We ran r2SCAN+U on rhombohedral CdNiO8Pt3 (R-3m, no. 166) and found that its volume is 12.9 Å³/atom. When monoclinic BaSc4Te8Y (P2/m, no. 10) is calculated with r²SCAN, the bulk modulus is 35 GPa. When triclinic Ca4FeNi11O16 (P-1, no. 2) is calculated with r2SCAN+U, the formation energy is -1.72 eV/atom. When tetragonal Ni6PdSi (P4/mmm, no. 123) is calculated with r²SCAN, the formation energy is -0.16 eV/atom. When CuAlS2 (P-4m2) is calculated with r2SCAN+rVV10, the density is 3.54 g/cm³, the energy above competing phases is 13 meV/atom and the cohesive energy is 4.46 eV/atom. Measurements on CuAlS2 (I-42d) find a density of 3.45 g/cm³. When a (100)-oriented monoclinic Sm2(O2)(SeO3)2·2H2O surface (P2_1/c, no. 14) is calculated with r2SCAN+rVV10 (remark: 4f levels left out), the ionization potential is 6.04 eV. When a (100)-oriented tetragonal Ag2CuTaTe4 surface (P-42m, no. 111) is calculated with r²SCAN (remark: may be polar), the surface energy is 0.41 J/m2. We ran r²SCAN on Ba15Ru3O19 (Pmmm) and found that its formation energy is -2.49 eV/atom. When cubic BeFe2Pt6 (Fm-3m, no. 225) is calculated with r²SCAN, the bulk modulus is 213 GPa. We ran r²SCAN on cubic Mg3O6W (Pa-3, no. 205) and found that its volume is 11.8 Å³/atom. When cubic LiSe8Sn4 (F-43m, no. 216) is calculated with r²SCAN, the formation energy is -0.54 eV/atom. We ran HSEsol on orthorhombic NbO4Rh (Pna2_1, no. 33) and found that its volume is 10.6 Å³/atom. We ran r²SCAN on tetragonal Fe4NaPt2 (P4_2/mnm, no. 136) and found that its largest atomic moment is 3.11 μB, its magnetisation is 1.36 T, its size of the spin polarisation at Fermi level is 45 % and its lead of parallel spins over the best other order is 32 meV per magnetic atom. We ran r²SCAN on C15b CaMgNi4 and found that its magnetic moment is 0.23 μB/atom. When beta-white phosphorus is calculated with r2SCAN+rVV10, the density is 1.98 g/cm³, the energy above competing phases is 173 meV/atom and the cohesive energy is 3.39 eV/atom. In experiments on it, the density is 1.88 g/cm³ (β white, low-temperature phase, actual measurement temperature unclear). In experiments on P (white, I-43m), the cohesive energy is 75.18 kcal/mol, or 3.26 eV per atom (atomisation enthalpy at 298 K). When tetragonal spinel CuO4Rh2 is calculated with r²SCAN, the density is 7.27 g/cm³, the energy above competing phases is 19 meV/atom, the cohesive energy is 4.59 eV/atom and the states at Fermi level is 0.33 per eV per atom. When hexagonal GaN16Si8TiW3 (P-6m2, no. 187) is calculated with r²SCAN, the bulk modulus is 107 GPa. When hydrogen in an interstitial position in triclinic Na2O7Sn3 (P-1, no. 2) is calculated with the study of a defect in DD-RSH-CAM (with r2SCAN+rVV10's lattice and size correction), the formation energy of interstitial H⁺ at the valence-band top, from H2 gas, by DD-RSH-CAM is -4.23 eV. When cubic C33Si31 (P-43m, no. 215) is calculated with r²SCAN, the formation energy is -0.24 eV/atom. We ran r²SCAN on KPd8Se4Br8 (P-4m2) and found that its formation energy is -0.54 eV/atom. We ran r2SCAN+rVV10 on rhombohedral Bi9Lu6MgTe24 (R3m, no. 160) and found that its formation energy is -0.73 eV/atom. When the (211) surface of Ca3NTe (Pm-3m) is calculated with r²SCAN, the surface energy is 0.41 J/m2. We ran r²SCAN on a (01-12)-oriented rhombohedral BiO2Sc surface (R-3m, no. 166) and found that its adsorption energy of whole H2 in r2SCAN is -0.10 eV. We ran r²SCAN on BaAgCuSe2 (Pnma) and found that its formation energy is -1.05 eV/atom. When cubic GaVO4 (gallium vanadate) (I-43d, no. 220) is calculated with r²SCAN, the mean surface energy of the equilibrium shape is 0.65 J/m², the share of the equilibrium shape on its main form of face is 100 %, the flatness of the equilibrium shape is 1, the elongation of the equilibrium shape is 1, the sphericity of the equilibrium shape is 0.90 and the formation energy of a 5 nm particle is -2.192 eV per atom. When tetragonal AgCuMgSiTe4 (I-4, no. 82) is calculated with r2SCAN+rVV10, the volume is 29.0 Å³/atom. We ran HSE06 on orthorhombic SrAl2S4 (strontium thioaluminate) (Cccm, no. 66) and found that its calculated least direct gap is 2.69 eV and its calculated band gap with spin-orbit coupling is 2.40 eV. We ran HSE06 on tetragonal Al2S12Si4Sr (P4/mcc, no. 124) and found that its calculated band gap is 4.03 eV. We ran PBEsol on a (20-21)-oriented hexagonal InNSc2 surface (P6_3/mmc, no. 194) and found that its surface energy is 1.38 J/m2. We ran r²SCAN on a (010)-oriented monoclinic K5NbO5 surface (C2/c, no. 15) and found that its surface energy is 0.35 J/m2. We ran r²SCAN on orthorhombic Al2Ga2GeSb2Te (P222, no. 16) and found that its density is 4.74 g/cm³, its energy above competing phases is 11 meV/atom and its cohesive energy is 3.26 eV/atom. When a (211)-oriented tetragonal FNa3Se surface (P4/mbm, no. 127) is calculated with r²SCAN, the surface energy is 0.56 J/m2.